crystal  system  theory  remark  result
low-density a-InGaZnO4 model with ρ = 4.75 g·cm⁻³  O atom (neighbours Ga at 1.83 Å (which has 4 O), Zn at 1.94 Å (4 O), In at 2.06 Å (4 O); 2.85 Å from the defect) at an O vacancy (charge +1; the missing O was bonded to 1 In, 1 Ga and 1 Zn; nearest metals In at 1.7 Å, Zn at 1.9 Å, Ga at 2.7 Å, Zn at 2.9 Å and Zn at 3.6 Å)  r²SCAN  a learned potential made the glass; this form is never the stable one in HSE06  net s spin on the atom (in its PAW sphere) 0.005 electrons; net p spin on the atom (in its PAW sphere) 0.040 electrons
amorphous Ga-Zn-O with Ga:Zn = 1:5  H atom (neighbours Zn at 1.77 Å (which has 4 O), Zn at 1.83 Å (3 O); nearest O at 2.49 and 2.50 Å) with the most spin in its sphere at interstitial H (charge 0; as H on metal; nearest metals Zn at 1.8 Å, Zn at 1.8 Å, Zn at 2.6 Å, Zn at 2.7 Å and Zn at 3.1 Å)  LAK on r²SCAN geometries  a learned potential made the glass; the structure isn't a minimum in HSE06; this form is never the stable one in HSE06  net s spin on the atom (in its PAW sphere) 0.158 electrons
amorphous multicomponent oxide with In, Ga and Zn cations in a mole ratio of 2:1:3  In atom (neighbours O at 2.05, 2.06, 2.11, 2.23 and 2.63 Å; nearest metal In at 3.30 Å; 7.67 Å from the defect) at an O vacancy holding one H (charge 0; as H on metal; the missing O was bonded to 3 In and 1 Zn; nearest metals In at 2.0 Å, In at 2.1 Å, Zn at 2.4 Å, Zn at 3.2 Å and Zn at 3.2 Å)  r²SCAN  a learned potential made the glass; it may ionize in a larger cell; this form is never the stable one in HSE06  net s spin on the atom (in its PAW sphere) 0.003 electrons; net p spin on the atom (in its PAW sphere) 0.000 electrons; net d spin on the atom (in its PAW sphere) 0.000 electrons
amorphous In-Zn-O with In:Zn = 5:1  O atom (neighbours Zn at 2.02 Å (which has 5 O), In at 2.13 Å (5 O), In at 2.17 Å (6 O), In at 2.18 Å (6 O); 2.68 Å from the defect) at interstitial H (charge 0; as H on metal; nearest metals In at 2.0 Å, In at 2.1 Å, Zn at 3.1 Å, In at 3.2 Å and In at 3.5 Å)  HSE06 on r²SCAN geometries  a learned potential made the glass; the structure isn't a minimum in HSE06; this form is never the stable one in HSE06  net s spin on the atom (in its PAW sphere) 0.002 electrons; net p spin on the atom (in its PAW sphere) 0.050 electrons
amorphous In-Ga-O with In:Ga = 1:2  In atom (neighbours O at 2.04, 2.05, 2.05 and 2.15 Å; nearest metal Ga at 3.10 Å; 4.89 Å from the defect) at an O vacancy (charge +1; the missing O was bonded to 1 In and 2 Ga; nearest metals In at 1.9 Å, Ga at 1.9 Å, Ga at 2.3 Å, Ga at 3.1 Å and Ga at 3.7 Å)  HSE06 on r²SCAN geometries  a learned potential made the glass; this form is never the stable one in HSE06  net s spin on the atom (in its PAW sphere) 0.003 electrons; net p spin on the atom (in its PAW sphere) 0.001 electrons; net d spin on the atom (in its PAW sphere) 0.000 electrons
am-Ga2O3  O atom (neighbours Ga at 1.83 Å (which has 4 O), Ga at 1.85 Å (4 O), Ga at 1.99 Å (4 O); 2.99 Å from the defect) at an O vacancy holding one H (charge 0; as H on metal; the missing O was bonded to 3 Ga; nearest metals Ga at 1.9 Å, Ga at 2.0 Å, Ga at 2.4 Å, Ga at 3.4 Å and Ga at 3.6 Å)  LAK on r²SCAN geometries  a learned potential made the glass; it may ionize in a larger cell; this form is never the stable one in HSE06  net s spin on the atom (in its PAW sphere) 0.019 electrons; net p spin on the atom (in its PAW sphere) 0.034 electrons
amorphous Ga-Zn-O with Ga:Zn = 5:1  O atom (neighbours Ga at 1.86 Å (which has 4 O), Zn at 1.94 Å (4 O), Ga at 2.03 Å (4 O); 2.26 Å from the defect) at an O vacancy holding two H (charge +1; as one H on metal and a hydroxyl; the missing O was bonded to 3 Ga; nearest metals Ga at 1.8 Å, Ga at 1.9 Å, Ga at 2.3 Å, Zn at 2.8 Å and Ga at 3.0 Å)  LAK on r²SCAN geometries  a learned potential made the glass; this form is never the stable one in HSE06  net s spin on the atom (in its PAW sphere) 0.009 electrons; net p spin on the atom (in its PAW sphere) 0.071 electrons
amorphous In-Zn-O with In:Zn = 1:2  In atom (neighbours O at 2.07, 2.12, 2.17 and 2.17 Å; nearest metal Zn at 3.09 Å; 1.96 Å from the defect) at an O vacancy (charge +1; the missing O was bonded to 4 In; nearest metals In at 1.9 Å, In at 2.0 Å, In at 2.5 Å, Zn at 2.9 Å and In at 3.0 Å)  r²SCAN  a learned potential made the glass; it may ionize in a larger cell; this form is never the stable one in HSE06  net s spin on the atom (in its PAW sphere) 0.023 electrons; net p spin on the atom (in its PAW sphere) 0.016 electrons; net d spin on the atom (in its PAW sphere) 0.009 electrons
amorphous multicomponent oxide with In, Ga and Zn cations in a mole ratio of 1:3:2  In atom (neighbours O at 2.05, 2.11, 2.13 and 2.29 Å; nearest metal Ga at 2.90 Å; 4.99 Å from the defect) with the most spin in its sphere at an O vacancy (charge +1; the missing O was bonded to 2 Ga and 1 Zn; nearest metals Zn at 2.0 Å, Ga at 2.3 Å, Ga at 2.4 Å, Ga at 3.0 Å and In at 3.4 Å)  r²SCAN  a learned potential made the glass; this form is never the stable one in HSE06  net s spin on the atom (in its PAW sphere) 0.078 electrons; net p spin on the atom (in its PAW sphere) 0.044 electrons; net d spin on the atom (in its PAW sphere) 0.015 electrons
amorphous multicomponent oxide with In, Ga and Zn cations in a mole ratio of 3:1:1  O atom (neighbours In at 2.14 Å (which has 5 O), In at 2.22 Å (5 O), In at 2.32 Å (4 O), In at 2.33 Å (6 O); 2.74 Å from the defect) at an O vacancy (charge +1; the missing O was bonded to 1 In and 3 Zn; nearest metals In at 2.1 Å, Zn at 2.2 Å, Zn at 2.5 Å, Zn at 2.7 Å and Zn at 3.3 Å)  LAK on r²SCAN geometries  a learned potential made the glass; it may ionize in a larger cell; this form is never the stable one in HSE06  net s spin on the atom (in its PAW sphere) 0.012 electrons; net p spin on the atom (in its PAW sphere) 0.046 electrons
amorphous multicomponent oxide with In, Ga and Zn cations in a mole ratio of 1:1:2  In atom (neighbours O at 2.11, 2.12, 2.13, 2.16 and 2.21 Å; nearest metal Zn at 3.06 Å; 3.95 Å from the defect) at an O vacancy (charge +1; the missing O was bonded to 1 In and 2 Zn; nearest metals Zn at 1.7 Å, Zn at 2.2 Å, In at 2.2 Å, Zn at 2.8 Å and In at 3.2 Å)  LAK on r²SCAN geometries  a learned potential made the glass; it may ionize in a larger cell; this form is never the stable one in HSE06  net s spin on the atom (in its PAW sphere) 0.003 electrons; net p spin on the atom (in its PAW sphere) 0.000 electrons; net d spin on the atom (in its PAW sphere) 0.001 electrons
amorphous multicomponent oxide with In, Ga and Zn cations in a mole ratio of 1:3:6  Zn atom (neighbours O at 1.90, 1.92, 1.94 and 2.02 Å; nearest metal Zn at 3.04 Å; 2.38 Å from the defect) at an O vacancy (charge +1; the missing O was bonded to 1 Ga and 3 Zn; nearest metals Zn at 1.8 Å, Ga at 1.8 Å, Zn at 2.4 Å, Zn at 2.7 Å and Zn at 3.3 Å)  r²SCAN  a learned potential made the glass; this form is never the stable one in HSE06  net s spin on the atom (in its PAW sphere) -0.002 electrons; net p spin on the atom (in its PAW sphere) -0.002 electrons; net d spin on the atom (in its PAW sphere) 0.008 electrons
amorphous In-Zn oxide (In:Zn = 1:1)  Zn atom (neighbours O at 1.97, 1.98, 2.04, 2.06 and 2.15 Å; nearest metal Zn at 2.81 Å; 3.72 Å from the defect) at interstitial H (charge 0; as H on metal; nearest metals Zn at 1.8 Å, Zn at 1.8 Å, In at 3.6 Å, In at 3.6 Å and Zn at 3.6 Å)  HSE06 on r²SCAN geometries  a learned potential made the glass; this form is never the stable one in HSE06  net s spin on the atom (in its PAW sphere) -0.001 electrons; net p spin on the atom (in its PAW sphere) 0.000 electrons; net d spin on the atom (in its PAW sphere) 0.003 electrons